Simulation summary

formula & symmetry & case & method & remark & result \\
\hline
Ti2AlSi2 & Immm & - & r2SCAN+SOC & - & formation energy from the elements -0.60 eV/atom \\
NbMo$_3$S$_2$Se$_6$ & No. 187 & - & rev-vdW-DF2 & - & calculated band-gap energy 0.00 eV \\
Pb$_3$Zn$_2$Se$_2$Te$_3$ & No. 71 & - & MACE-MPA-0 (machine-learned potential) & - & atomic volume 29.0 Å³/atom \\
Pb$_9$Sb$_8$S$_{21}$ & No. 15 & +3.38% shear strain between [100] and [010] & PBEsol & without LO-TO splitting & top zone-centre optical mode 330 cm-1 \\
Cs$_5$AuO$_2$Te & No. 123 & - & LDA & doubtful & hole effective mass m$_h$* harmonically averaged over directions 1.534 m_e \\
Se$_2$S & No. 4 & at 2 GPa & GLLB-SC & - & calculated band-gap energy 2.12 eV \\
Rh$_3$Co$_4$Ag & No. 8 & - & PBEsol & - & atomic volume 12.5 Å³/atom \\
NaZrPO$_5$ & No. 15 & - & HSE06 & - & calculated E$_g$^dir 5.959 eV \\
infinite-layer SrCuO$_2$ & No. 123 & at 8 GPa & HSE06 & - & atomic volume 12.4 Å³/atom \\
C$_{18}$H$_{12}$N$_4$ & No. 2 & at 2 GPa & r2SCAN+D3(BJ)-ATM & - & calculated E$_g$^dir 1.455 eV \\
ordered In$_{0.5}$Al$_{0.5}$Te & No. 166 & - & RPA@r2SCAN & - & energy per atom referenced to the I4/mcm structure 119.5 meV atom⁻¹ \\
rhombohedral Bi & No. 166 & -1.5% uniaxial strain along [11-20] & HSE06 & doubtful: the k-mesh, or the interpolation on it, may be too coarse & density of states N(E) averaged over approximately E$_F$ ± 0.2 eV 0.048 states/eV per atom \\